Relaxed structures from a DFT study of interstitial H at the Σ5 (310)[001] symmetric tilt grain boundary in rock-salt TiN

They can include metastable forms and reference structures, such as a clean host or a free molecule. Learned potentials proposed many of the starting structures, and made any amorphous part.

A periodic cell (HN76Ti76), relaxed in r2SCAN with the first 16 atoms held:
153
Lattice="4.2322 6.6917 0 -4.2322 6.6917 0 0 0 26.7021" pbc="T T T"
N -2.116 6.313 0.647
N 2.116 6.313 0.647
Ti 0 6.265 0.688
Ti 0 12.957 0.688
Ti -2.116 4.108 1.06
Ti 2.116 4.109 1.06
N 0 4.242 1.181
N 0 10.934 1.181
N 0 0.896 25.522
N 0 7.588 25.522
Ti -2.116 7.455 25.643
Ti 2.116 7.455 25.643
Ti 0 2.919 26.014
Ti 0 9.611 26.014
N -2.116 9.66 26.055
N 2.116 9.659 26.055
Ti 0 2.38 2.147
N -2.116 9.036 2.106
N 2.116 9.036 2.106
Ti -0.001 9.071 2.146
N 0 0.319 2.581
Ti -2.116 7.027 2.574
N 0 7.01 2.582
Ti 2.116 7.027 2.574
N -2.116 4.999 3.279
Ti 0 5.005 3.284
N 2.116 4.999 3.279
Ti 0 11.697 3.284
N 0 3 4.017
Ti -2.115 9.711 4.049
N 0 9.691 4.017
Ti 2.115 9.711 4.049
Ti 0.001 0.943 4.633
Ti 0.001 7.635 4.634
N -2.115 7.666 4.648
N 2.116 7.666 4.648
Ti -2.115 5.68 5.346
N 0 5.656 5.316
Ti 2.116 5.68 5.346
N 0.001 12.344 5.309
N -2.115 3.665 6.019
Ti 0.001 3.651 5.982
N 2.116 3.664 6.019
Ti 0.001 10.339 5.985
N 0.001 1.648 6.664
Ti -2.116 8.337 6.668
N 0.001 8.339 6.669
Ti 2.118 8.337 6.668
N -2.114 6.319 7.313
Ti 0.001 6.337 7.349
N 2.116 6.319 7.313
Ti 0.001 13.023 7.342
Ti -2.112 4.305 7.987
N 0.001 4.33 8.023
Ti 2.114 4.305 7.987
N 0.001 11.02 8.02
Ti 0.001 2.347 8.693
N -2.115 9.01 8.687
Ti 0.001 9.04 8.704
N 2.116 9.01 8.687
N 0.001 0.278 9.276
Ti -2.119 6.963 9.288
N 0.001 6.986 9.322
Ti 2.121 6.963 9.288
N -2.114 4.99 10.065
Ti 0 4.989 10.07
N 2.116 4.99 10.065
Ti 0.001 11.676 10.06
N 0.001 2.996 10.706
Ti -2.103 9.663 10.759
N 0.001 9.673 10.755
Ti 2.106 9.663 10.76
Ti 0.001 0.916 11.176
N -2.116 7.635 11.223
Ti 0.002 7.616 11.197
N 2.119 7.635 11.223
N 0.001 5.761 12.204
N 0.001 12.429 12.194
Ti -2.099 5.903 12.3
Ti 2.102 5.903 12.301
H 0.006 1.725 12.71
Ti 0.002 3.6 12.668
N -2.108 3.654 12.709
N 2.109 3.655 12.709
Ti 0.001 10.383 12.663
Ti 0.001 0.501 14.032
N -2.119 7.101 13.993
N 2.121 7.101 13.993
Ti 0 7.165 14.027
Ti -2.096 9.297 14.482
Ti 2.098 9.298 14.481
N 0.001 9.181 14.552
N 0 2.52 14.653
N -2.115 4.391 15.467
Ti 0.001 4.365 15.542
N 2.115 4.391 15.467
Ti 0 11.052 15.522
Ti -2.121 6.388 15.928
N 0.001 6.414 15.934
Ti 2.122 6.388 15.928
N 0.001 13.087 15.965
N -2.113 8.413 16.646
Ti 0.001 8.403 16.645
N 2.114 8.413 16.646
Ti 0 1.709 16.654
Ti -2.119 3.701 17.423
N 0 3.714 17.393
Ti 2.12 3.701 17.424
N 0 10.404 17.384
N -2.116 5.737 18.017
N 2.117 5.737 18.017
Ti 0.001 5.769 18
Ti 0.001 12.461 17.998
N 0.001 1.047 18.688
Ti -2.114 7.714 18.711
N 0 7.742 18.681
Ti 2.115 7.714 18.711
Ti 0 9.743 19.35
Ti 0 3.055 19.351
N -2.116 9.725 19.387
N 2.117 9.725 19.387
Ti -2.116 5.046 20.035
N 0 5.048 20.035
Ti 2.117 5.046 20.035
N 0 11.738 20.037
Ti 0 0.351 20.718
Ti 0.001 7.043 20.716
N -2.115 7.061 20.68
N 2.116 7.061 20.68
N 0 2.354 21.384
N 0 9.045 21.383
Ti -2.115 9.072 21.353
Ti 2.116 9.072 21.353
Ti 0 4.327 22.068
N -2.116 4.358 22.052
N 2.116 4.358 22.052
Ti 0 11.018 22.068
Ti -2.116 6.399 22.651
N 0.001 6.378 22.681
Ti 2.117 6.398 22.651
N 0 13.07 22.683
Ti 0 1.686 23.412
N -2.116 8.372 23.416
Ti 0 8.377 23.411
N 2.117 8.372 23.416
Ti -2.115 3.698 24.129
N 0 3.685 24.121
Ti 2.117 3.698 24.128
N 0 10.376 24.122
N -2.116 5.707 24.591
Ti 0.001 5.742 24.55
N 2.116 5.707 24.591
Ti 0.001 12.433 24.55

A periodic cell (HN76Ti76), relaxed in r2SCAN with the first 16 atoms held:
153
Lattice="4.2322 6.6917 0 -4.2322 6.6917 0 0 0 26.7021" pbc="T T T"
N -2.116 6.313 0.647
N 2.116 6.313 0.647
Ti 0 6.265 0.688
Ti 0 12.957 0.688
Ti -2.116 4.108 1.06
Ti 2.116 4.109 1.06
N 0 4.242 1.181
N 0 10.934 1.181
N 0 0.896 25.522
N 0 7.588 25.522
Ti -2.116 7.455 25.643
Ti 2.116 7.455 25.643
Ti 0 2.919 26.014
Ti 0 9.611 26.014
N -2.116 9.66 26.055
N 2.116 9.659 26.055
N -2.116 9.041 2.112
N 2.116 9.042 2.113
Ti 0 2.385 2.154
Ti -0.002 9.076 2.154
N 0 0.324 2.584
Ti -2.117 7.03 2.576
N 0 7.016 2.584
Ti 2.116 7.031 2.577
N -2.116 5.01 3.291
Ti -0.002 5.014 3.294
N 2.116 5.008 3.288
Ti 0.002 11.705 3.294
N 0 3.008 4.024
N 0 9.7 4.024
Ti -2.116 9.721 4.056
Ti 2.116 9.721 4.056
Ti 0.001 0.953 4.64
Ti -0.001 7.645 4.64
N -2.116 7.676 4.659
N 2.116 7.676 4.657
N -0.001 5.666 5.325
N 0.001 12.358 5.325
Ti -2.116 5.693 5.363
Ti 2.116 5.692 5.353
N -2.116 3.678 6.03
Ti -0.005 3.659 5.99
N 2.116 3.675 6.023
Ti 0.005 10.35 5.99
N -0.001 1.659 6.677
Ti -2.116 8.35 6.686
N 0.001 8.351 6.677
Ti 2.116 8.356 6.682
N -2.116 6.34 7.346
N 2.116 6.333 7.314
Ti 0.009 6.35 7.359
Ti -0.008 13.041 7.359
Ti -2.116 4.322 7.993
N -0.003 4.342 8.029
Ti 2.116 4.317 7.983
N 0.003 11.034 8.029
Ti 0.011 2.364 8.714
N -2.116 9.021 8.699
N 2.116 9.023 8.693
Ti -0.011 9.056 8.714
N 0.002 0.308 9.323
Ti -2.115 6.977 9.303
N -0.001 6.999 9.323
Ti 2.117 6.951 9.284
N -2.116 5.014 10.105
Ti -0.027 4.995 10.076
N 2.116 5.006 10.059
Ti 0.027 11.687 10.076
Ti -2.116 9.775 10.689
N 0.003 2.98 10.755
N -0.003 9.671 10.755
Ti 2.117 9.674 10.752
Ti -0.099 0.915 11.202
Ti 0.101 7.607 11.202
N 2.117 7.644 11.252
N -2.116 7.666 11.268
N 0.007 5.744 12.185
H -2.114 7.99 12.243
N -0.006 12.436 12.185
Ti -2.116 5.72 12.313
Ti 2.117 5.873 12.334
N -2.116 3.687 12.707
Ti 0.038 3.674 12.665
N 2.116 3.653 12.702
Ti -0.037 10.365 12.665
Ti 0.009 0.451 14.018
N -2.116 7.077 13.964
Ti -0.011 7.143 14.018
N 2.116 7.076 13.995
Ti 2.116 9.254 14.432
Ti -2.116 9.262 14.512
N -0.002 2.468 14.555
N 0.001 9.159 14.555
Ti -0.008 4.327 15.511
N -2.116 4.354 15.455
N 2.116 4.367 15.46
Ti 0.007 11.019 15.511
Ti -2.116 6.355 15.925
N -0.001 6.381 15.926
Ti 2.115 6.358 15.925
N 0.001 13.073 15.926
Ti -0.004 1.689 16.632
N -2.116 8.392 16.626
Ti 0.004 8.381 16.633
N 2.116 8.388 16.634
Ti -2.116 3.675 17.408
N -0.001 3.691 17.375
Ti 2.116 3.683 17.411
N 0 10.382 17.375
N -2.116 5.717 18.002
Ti -0.003 5.747 17.988
N 2.116 5.717 18.007
Ti 0.003 12.439 17.988
N 0 1.03 18.671
Ti -2.116 7.698 18.695
N 0 7.722 18.671
Ti 2.116 7.694 18.702
Ti -0.002 3.035 19.341
Ti 0.001 9.726 19.341
N -2.116 9.708 19.376
N 2.116 9.707 19.376
Ti -2.116 5.033 20.022
N 0 5.032 20.026
Ti 2.116 5.032 20.023
N 0 11.723 20.026
Ti 0 0.337 20.708
N -2.116 7.048 20.669
Ti 0 7.028 20.709
N 2.116 7.047 20.672
Ti -2.116 9.06 21.344
Ti 2.116 9.061 21.344
N 0 2.342 21.376
N 0 9.034 21.376
N -2.116 4.348 22.043
N 2.116 4.348 22.044
Ti 0 4.316 22.061
Ti 0 11.008 22.061
Ti -2.116 6.39 22.645
Ti 2.116 6.39 22.645
N 0 6.37 22.676
N 0 13.062 22.676
Ti 0.001 1.681 23.405
N -2.116 8.366 23.411
Ti -0.001 8.372 23.405
N 2.116 8.366 23.411
Ti -2.116 3.693 24.125
N 0 3.68 24.118
Ti 2.116 3.694 24.125
N 0 10.371 24.118
Ti 0 5.739 24.546
Ti 0.001 12.43 24.546
N -2.116 5.704 24.588
N 2.116 5.704 24.588

A periodic cell (HN76Ti76), relaxed in r2SCAN with the first 16 atoms held:
153
Lattice="4.2322 6.6917 0 -4.2322 6.6917 0 0 0 26.7021" pbc="T T T"
N -2.116 6.313 0.647
N 2.116 6.313 0.647
Ti 0 6.265 0.688
Ti 0 12.957 0.688
Ti -2.116 4.108 1.06
Ti 2.116 4.109 1.06
N 0 4.242 1.181
N 0 10.934 1.181
N 0 0.896 25.522
N 0 7.588 25.522
Ti -2.116 7.455 25.643
Ti 2.116 7.455 25.643
Ti 0 2.919 26.014
Ti 0 9.611 26.014
N -2.116 9.66 26.055
N 2.116 9.659 26.055
Ti -0.001 2.369 2.138
N -2.117 9.025 2.095
N 2.117 9.024 2.096
Ti -0.001 9.06 2.14
N 0 0.308 2.581
Ti -2.117 7.019 2.578
N 0 7 2.581
Ti 2.117 7.019 2.578
N -2.116 4.982 3.271
Ti 0 4.989 3.273
N 2.116 4.982 3.271
Ti 0 11.682 3.279
N 0 2.983 4.012
Ti -2.115 9.69 4.038
N 0 9.675 4.014
Ti 2.114 9.69 4.038
Ti 0 0.923 4.628
N -2.117 7.646 4.644
Ti 0 7.615 4.627
N 2.117 7.646 4.644
N 0 5.633 5.305
Ti -2.118 5.656 5.337
Ti 2.118 5.656 5.337
N 0 12.325 5.313
N -2.118 3.638 6.011
Ti 0 3.627 5.99
N 2.118 3.639 6.011
Ti 0 10.318 5.978
N 0 1.612 6.657
Ti -2.115 8.308 6.659
N 0 8.315 6.659
Ti 2.115 8.309 6.659
N -2.116 6.293 7.313
Ti 0 6.309 7.341
N 2.116 6.293 7.313
Ti 0 12.996 7.349
Ti -2.112 4.273 7.988
N 0 4.284 7.977
Ti 2.112 4.273 7.988
N 0 10.992 8.012
Ti 0 2.311 8.69
N -2.117 8.973 8.686
Ti 0 9.015 8.685
N 2.117 8.973 8.686
N 0 0.259 9.328
Ti -2.123 6.921 9.299
Ti 2.123 6.921 9.3
N 0 6.955 9.29
Ti 0 4.898 9.944
N -2.111 4.945 10.034
N 2.112 4.945 10.035
Ti 0 11.633 10.058
N 0 2.92 10.727
Ti -2.11 9.629 10.784
Ti 2.111 9.628 10.785
N 0 9.685 10.766
Ti 0 7.676 11.124
Ti 0.001 0.865 11.219
N -2.091 7.582 11.247
N 2.091 7.582 11.247
H 0.002 5.864 11.525
N 0 12.438 12.224
Ti -1.926 5.876 12.42
Ti 1.924 5.876 12.419
Ti 0 3.487 12.748
N -2.134 3.616 12.698
N 2.133 3.616 12.698
Ti 0 10.449 12.674
N -0.001 5.284 13.476
Ti -0.001 0.488 14.03
N -2.115 7.146 14.03
N 2.114 7.146 14.029
Ti -0.001 7.146 14.138
Ti -2.086 9.298 14.498
Ti 2.084 9.298 14.498
N -0.001 2.482 14.58
N -0.001 9.249 14.566
Ti 0 4.463 15.363
N -2.118 4.428 15.464
N 2.117 4.428 15.464
Ti -0.001 11.092 15.53
N 0 13.141 15.949
Ti -2.15 6.42 15.977
Ti 2.148 6.42 15.977
N 0 6.469 16.033
Ti -0.001 1.77 16.623
N -2.114 8.457 16.656
Ti 0 8.476 16.668
N 2.113 8.457 16.656
Ti -2.082 3.735 17.417
Ti 2.081 3.735 17.417
N 0 3.756 17.378
N -0.001 10.449 17.389
N -2.117 5.766 18.026
Ti -0.001 5.79 17.997
N 2.116 5.766 18.026
Ti 0 12.489 18.007
N 0 1.085 18.68
Ti -2.11 7.75 18.715
N 0 7.765 18.694
Ti 2.109 7.75 18.715
Ti 0 9.773 19.349
Ti -0.001 3.064 19.371
N -2.118 9.757 19.383
N 2.117 9.757 19.383
Ti -2.116 5.076 20.03
N 0 5.072 20.033
Ti 2.116 5.076 20.03
N 0 11.764 20.04
Ti 0 0.373 20.722
N -2.117 7.085 20.682
Ti 0 7.069 20.727
N 2.116 7.085 20.682
Ti -2.119 9.096 21.346
Ti 2.119 9.095 21.345
N 0 2.373 21.392
N 0 9.067 21.385
N -2.116 4.376 22.05
N 2.116 4.376 22.05
Ti 0 4.348 22.066
Ti -0.001 11.037 22.07
Ti -2.117 6.414 22.651
N 0 6.395 22.684
Ti 2.117 6.413 22.651
N 0 13.085 22.682
Ti 0 1.699 23.405
N -2.116 8.386 23.414
Ti 0 8.392 23.406
N 2.116 8.386 23.414
Ti -2.117 3.706 24.133
N 0 3.694 24.124
Ti 2.118 3.706 24.133
N 0 10.385 24.123
Ti 0 5.75 24.546
Ti 0.001 12.441 24.547
N -2.116 5.715 24.589
N 2.116 5.715 24.589

A periodic cell (HN76Ti76), relaxed in r2SCAN with the first 16 atoms held:
153
Lattice="4.2322 6.6917 0 -4.2322 6.6917 0 0 0 26.7021" pbc="T T T"
N -2.116 6.313 0.647
N 2.116 6.313 0.647
Ti 0 6.265 0.688
Ti 0 12.957 0.688
Ti -2.116 4.108 1.06
Ti 2.116 4.109 1.06
N 0 4.242 1.181
N 0 10.934 1.181
N 0 0.896 25.522
N 0 7.588 25.522
Ti -2.116 7.455 25.643
Ti 2.116 7.455 25.643
Ti 0 2.919 26.014
Ti 0 9.611 26.014
N -2.116 9.66 26.055
N 2.116 9.659 26.055
N -2.116 9.06 2.117
N 2.116 9.059 2.118
Ti 0 2.401 2.159
Ti -0.002 9.093 2.159
N 0 0.345 2.583
Ti -2.117 7.049 2.575
N 0 7.036 2.582
Ti 2.116 7.047 2.575
N -2.116 5.035 3.293
Ti -0.002 5.041 3.299
N 2.116 5.036 3.294
Ti 0.002 11.732 3.299
N 0 3.042 4.026
N 0 9.733 4.027
Ti -2.116 9.755 4.06
Ti 2.116 9.754 4.061
Ti -0.001 0.991 4.641
Ti 0.001 7.683 4.641
N -2.116 7.716 4.659
N 2.116 7.716 4.662
N 0 5.712 5.326
N 0 12.403 5.326
Ti -2.116 5.74 5.36
Ti 2.116 5.74 5.359
N -2.116 3.73 6.033
Ti -0.002 3.71 5.99
N 2.116 3.729 6.031
Ti 0.002 10.401 5.99
N -0.001 1.716 6.677
Ti -2.116 8.408 6.68
N 0.001 8.408 6.677
Ti 2.116 8.411 6.684
N -2.116 6.395 7.324
N 2.116 6.396 7.325
Ti 0.005 6.412 7.363
Ti -0.005 13.103 7.363
Ti -2.116 4.388 8.004
N 0 4.412 8.029
Ti 2.116 4.389 7.999
N 0 11.104 8.029
Ti 0.007 2.443 8.716
N -2.116 9.1 8.69
Ti -0.007 9.135 8.716
N 2.116 9.105 8.714
N -0.002 0.386 9.327
Ti -2.116 7.067 9.283
N 0.002 7.077 9.327
Ti 2.116 7.062 9.287
N -2.116 5.09 10.069
Ti -0.005 5.079 10.071
N 2.116 5.089 10.057
Ti 0.005 11.771 10.071
Ti -2.116 9.739 10.738
N -0.003 3.082 10.775
Ti 2.117 9.741 10.783
N 0.003 9.773 10.775
Ti -0.021 1.032 11.185
Ti 0.023 7.724 11.185
N -2.116 7.761 11.236
N 2.116 7.76 11.256
N 0.004 5.85 12.139
N -0.003 12.542 12.139
Ti -2.116 6.018 12.167
Ti 2.116 5.961 12.233
N -2.117 3.823 12.726
Ti 0.098 3.843 12.668
N 2.116 3.767 12.727
Ti -0.097 10.535 12.668
H -2.115 4.25 13.679
Ti 0.011 0.29 14.037
N -2.116 6.976 13.998
Ti -0.012 6.981 14.037
N 2.116 6.98 14.007
N -0.006 2.359 14.502
N 0.005 9.051 14.501
Ti -2.116 9.171 14.479
Ti 2.116 8.982 14.7
Ti 0.005 4.223 15.491
N -2.117 4.257 15.452
N 2.116 4.256 15.471
Ti -0.007 10.915 15.491
Ti 2.116 6.222 15.945
Ti -2.117 6.251 15.928
N -0.003 6.284 15.952
N 0.003 12.976 15.952
Ti 0.034 1.602 16.632
N -2.116 8.307 16.62
Ti -0.034 8.294 16.631
N 2.116 8.303 16.621
Ti -2.116 3.621 17.424
N -0.001 3.61 17.379
Ti 2.115 3.607 17.422
N 0 10.301 17.379
N -2.116 5.645 18.006
N 2.116 5.641 18.009
Ti -0.002 5.669 17.996
Ti 0.002 12.36 17.997
N 0.002 0.961 18.678
Ti -2.117 7.63 18.699
Ti 2.115 7.645 18.664
N -0.003 7.653 18.678
Ti -0.002 2.967 19.357
N -2.116 9.646 19.382
N 2.116 9.649 19.381
Ti 0.002 9.659 19.357
Ti -2.116 4.976 20.025
N 0 4.977 20.027
Ti 2.116 4.979 20.027
N -0.001 11.669 20.028
Ti -0.003 0.288 20.715
N -2.116 6.998 20.672
Ti 0.002 6.979 20.715
N 2.116 7.001 20.665
Ti -2.116 9.017 21.347
Ti 2.116 9.015 21.344
N 0 2.298 21.382
N 0 8.99 21.382
N -2.116 4.311 22.049
N 2.116 4.312 22.049
Ti 0.001 4.284 22.059
Ti -0.001 10.976 22.059
N 0.001 6.339 22.679
Ti -2.116 6.359 22.651
Ti 2.116 6.355 22.655
N -0.001 13.03 22.679
Ti -0.002 1.656 23.405
N -2.116 8.339 23.42
Ti 0.001 8.348 23.405
N 2.116 8.34 23.417
Ti -2.116 3.677 24.128
N -0.001 3.661 24.117
Ti 2.116 3.674 24.124
N 0 10.353 24.117
N -2.116 5.686 24.595
Ti 0.001 5.724 24.55
N 2.116 5.686 24.595
Ti 0.001 12.415 24.55

A periodic cell (HN76Ti76), relaxed in r2SCAN with the first 16 atoms held:
153
Lattice="4.2322 6.6917 0 -4.2322 6.6917 0 0 0 26.7021" pbc="T T T"
N -2.116 6.313 0.647
N 2.116 6.313 0.647
Ti 0 6.265 0.688
Ti 0 12.957 0.688
Ti -2.116 4.108 1.06
Ti 2.116 4.109 1.06
N 0 4.242 1.181
N 0 10.934 1.181
N 0 0.896 25.522
N 0 7.588 25.522
Ti -2.116 7.455 25.643
Ti 2.116 7.455 25.643
Ti 0 2.919 26.014
Ti 0 9.611 26.014
N -2.116 9.66 26.055
N 2.116 9.659 26.055
N -2.116 9.04 2.108
N 2.116 9.041 2.107
Ti -0.002 2.385 2.15
Ti 0.001 9.076 2.15
N 0.001 0.326 2.581
Ti -2.116 7.029 2.571
N 0 7.017 2.581
Ti 2.116 7.033 2.572
N -2.116 5.009 3.282
Ti 0.004 5.015 3.292
N 2.116 5.008 3.283
Ti -0.003 11.707 3.292
N 0 3.01 4.018
Ti -2.116 9.721 4.046
N 0 9.702 4.018
Ti 2.116 9.723 4.05
Ti 0.002 0.956 4.634
Ti -0.001 7.648 4.634
N -2.115 7.68 4.654
N 2.117 7.679 4.654
Ti -2.116 5.692 5.348
N 0 5.669 5.317
N 0.001 12.361 5.317
Ti 2.116 5.697 5.352
N -2.115 3.68 6.021
Ti 0 3.662 5.98
N 2.117 3.681 6.016
Ti 0.001 10.354 5.98
N -0.001 1.662 6.666
Ti -2.115 8.361 6.689
N 0.002 8.354 6.666
Ti 2.117 8.36 6.676
N -2.115 6.339 7.314
N 2.117 6.344 7.314
Ti -0.005 6.35 7.349
Ti 0.007 13.042 7.349
Ti -2.115 4.332 7.984
N 0 4.35 8.02
Ti 2.117 4.335 7.983
N 0.002 11.041 8.02
Ti -0.019 2.375 8.697
N -2.115 9.024 8.673
N 2.117 9.026 8.688
Ti 0.02 9.067 8.697
N 0.004 0.315 9.318
Ti -2.115 6.97 9.288
N -0.002 7.006 9.318
Ti 2.117 6.961 9.291
N -2.115 5.01 10.06
Ti -0.001 4.998 10.071
N 2.117 5.012 10.074
Ti 0.003 11.689 10.071
Ti -2.115 9.703 10.616
Ti 2.118 9.669 10.729
N -0.001 2.996 10.755
N 0.003 9.688 10.755
Ti 0.025 0.938 11.193
Ti -0.021 7.63 11.193
N -2.115 7.669 11.227
N 2.117 7.669 11.24
N 0.02 5.756 12.189
N -0.018 12.448 12.189
Ti -2.115 5.907 12.293
Ti 2.117 6.016 12.252
H -2.116 9.097 12.559
N 2.117 3.438 12.741
N -2.115 3.695 12.715
Ti -0.083 3.714 12.67
Ti 0.085 10.405 12.67
Ti 0.004 0.437 14.037
N -2.115 7.064 13.999
Ti -0.003 7.129 14.037
N 2.117 7.073 14.003
Ti 2.117 9.233 14.522
N -0.003 2.45 14.566
N 0.004 9.142 14.567
Ti -2.115 9.195 14.696
Ti -0.004 4.316 15.52
N -2.115 4.354 15.475
N 2.117 4.364 15.458
Ti 0.005 11.008 15.52
Ti -2.116 6.331 15.937
Ti 2.116 6.328 15.927
N 0.001 6.375 15.944
N 0.001 13.067 15.943
N -2.115 8.388 16.648
N 2.117 8.388 16.637
Ti -0.027 1.685 16.65
Ti 0.029 8.377 16.65
Ti -2.115 3.692 17.43
N 0 3.687 17.389
Ti 2.117 3.696 17.439
N 0.002 10.379 17.389
N -2.115 5.715 18.018
Ti -0.001 5.742 18.006
N 2.117 5.719 18.016
Ti 0.003 12.434 18.006
N -0.001 1.028 18.688
Ti -2.116 7.703 18.678
N 0.003 7.719 18.688
Ti 2.116 7.694 18.704
Ti 0 3.03 19.358
N -2.115 9.707 19.39
Ti 0.001 9.722 19.359
N 2.117 9.706 19.387
Ti -2.115 5.032 20.037
N 0 5.031 20.035
Ti 2.117 5.033 20.032
N 0.001 11.723 20.035
Ti 0.002 0.337 20.719
N -2.115 7.049 20.674
Ti -0.001 7.029 20.719
N 2.117 7.048 20.678
N 0 2.342 21.385
N 0.001 9.033 21.385
Ti -2.116 9.058 21.352
Ti 2.117 9.06 21.354
N -2.116 4.348 22.052
Ti 0.001 4.319 22.064
N 2.116 4.348 22.051
Ti 0 11.011 22.064
Ti -2.115 6.387 22.656
N 0 6.37 22.682
Ti 2.117 6.391 22.653
N 0.001 13.062 22.682
Ti 0.001 1.681 23.406
N -2.116 8.365 23.417
Ti -0.001 8.372 23.406
N 2.116 8.364 23.419
Ti -2.115 3.692 24.128
N 0.001 3.68 24.121
Ti 2.117 3.694 24.131
N 0 10.372 24.121
Ti 0.001 5.739 24.55
Ti 0.001 12.43 24.549
N -2.116 5.702 24.594
N 2.116 5.703 24.593

A periodic cell (HN76Ti76), relaxed in r2SCAN with the first 16 atoms held:
153
Lattice="4.2322 6.6917 0 -4.2322 6.6917 0 0 0 26.7021" pbc="T T T"
N -2.116 6.313 0.647
N 2.116 6.313 0.647
Ti 0 6.265 0.688
Ti 0 12.957 0.688
Ti -2.116 4.108 1.06
Ti 2.116 4.109 1.06
N 0 4.242 1.181
N 0 10.934 1.181
N 0 0.896 25.522
N 0 7.588 25.522
Ti -2.116 7.455 25.643
Ti 2.116 7.455 25.643
Ti 0 2.919 26.014
Ti 0 9.611 26.014
N -2.116 9.66 26.055
N 2.116 9.659 26.055
Ti -0.001 2.369 2.145
N -2.116 9.025 2.102
N 2.116 9.026 2.104
Ti 0 9.061 2.145
N 0 0.307 2.585
Ti -2.116 7.017 2.58
N 0 6.999 2.584
Ti 2.116 7.016 2.58
N -2.116 4.985 3.28
Ti 0 4.991 3.283
N 2.116 4.985 3.279
Ti 0 11.683 3.283
N -0.001 2.981 4.017
Ti -2.116 9.693 4.049
N 0.001 9.673 4.017
Ti 2.116 9.693 4.053
Ti -0.003 0.922 4.636
Ti 0.004 7.613 4.636
N -2.116 7.644 4.651
N 2.116 7.646 4.656
N 0.001 5.632 5.322
Ti -2.116 5.654 5.349
Ti 2.116 5.657 5.348
N 0 12.324 5.322
N -2.116 3.638 6.024
Ti 0.005 3.619 5.984
N 2.116 3.634 6.01
Ti -0.005 10.311 5.984
N 0 1.617 6.675
Ti -2.116 8.307 6.672
N 0.001 8.309 6.675
Ti 2.116 8.311 6.68
N -2.116 6.293 7.315
N 2.116 6.293 7.331
Ti -0.006 6.304 7.363
Ti 0.007 12.995 7.363
Ti -2.115 4.28 7.984
N 0.002 4.296 8.025
Ti 2.116 4.266 7.967
N -0.002 10.988 8.025
Ti -0.017 2.325 8.71
N -2.116 8.968 8.686
Ti 0.018 9.016 8.71
N 2.116 8.972 8.703
N -0.002 0.261 9.328
Ti -2.115 6.9 9.296
Ti 2.117 6.877 9.34
N 0.003 6.953 9.328
N 2.117 4.912 9.982
N -2.116 4.963 10.048
Ti 0.05 4.942 10.085
Ti -0.049 11.634 10.085
Ti 2.116 9.707 10.721
N -0.001 2.933 10.756
Ti -2.115 9.648 10.757
N 0.002 9.625 10.756
Ti 0.064 0.854 11.198
Ti -0.062 7.545 11.199
N -2.115 7.581 11.241
N 2.117 7.7 11.219
N 0.029 5.715 12.188
H 2.117 7.442 12.214
N -0.027 12.407 12.187
Ti -2.115 5.854 12.359
N 2.116 3.443 12.709
N -2.116 3.669 12.716
Ti -0.067 3.66 12.673
Ti 0.068 10.352 12.673
Ti 2.116 5.273 13.469
N -2.116 7.082 13.991
Ti 0.015 0.446 14.055
Ti -0.015 7.137 14.055
N 2.116 7.204 14.059
Ti -2.116 9.174 14.507
Ti 2.116 9.215 14.519
N -0.003 2.487 14.565
N 0.003 9.179 14.565
N 2.116 4.477 15.323
N -2.116 4.419 15.448
Ti -0.059 4.395 15.475
Ti 0.058 11.087 15.475
Ti -2.116 6.416 15.983
N -0.006 6.447 15.972
N 0.006 13.139 15.972
Ti 2.116 6.476 16.055
Ti 0.015 1.761 16.642
N -2.116 8.449 16.629
Ti -0.015 8.452 16.642
N 2.116 8.464 16.654
Ti 2.116 3.759 17.334
Ti -2.116 3.727 17.412
N 0.007 3.749 17.369
N -0.007 10.441 17.369
N -2.116 5.765 18.022
Ti -0.004 5.786 17.991
N 2.116 5.763 18.025
Ti 0.004 12.478 17.991
N 0.002 1.078 18.679
Ti -2.116 7.758 18.701
N -0.002 7.77 18.679
Ti 2.116 7.751 18.704
Ti 0.004 3.082 19.347
N -2.116 9.767 19.347
Ti -0.004 9.774 19.348
N 2.116 9.756 19.378
Ti -2.116 5.079 20.024
N -0.001 5.075 20.027
Ti 2.116 5.077 20.005
N 0.001 11.767 20.027
Ti 0.005 0.378 20.712
N -2.116 7.091 20.669
Ti -0.005 7.069 20.712
N 2.116 7.087 20.675
Ti 2.116 9.098 21.344
N 0 2.379 21.373
Ti -2.116 9.09 21.35
N 0 9.07 21.373
N -2.116 4.379 22.043
N 2.116 4.38 22.036
Ti 0.006 4.35 22.054
Ti -0.007 11.042 22.054
Ti -2.116 6.416 22.641
Ti 2.116 6.421 22.648
N 0.001 6.397 22.676
N 0 13.089 22.676
Ti 0 1.707 23.391
N -2.116 8.391 23.406
Ti 0 8.398 23.391
N 2.116 8.39 23.409
Ti -2.116 3.706 24.128
N 0 3.697 24.119
Ti 2.116 3.708 24.13
N -0.001 10.388 24.119
Ti 0 5.752 24.541
Ti 0.001 12.444 24.541
N -2.116 5.719 24.583
N 2.116 5.718 24.584
